Computed values

antifluorite Be2B [No. 225] / r²SCAN / g(EF) 0.24 per eV per atom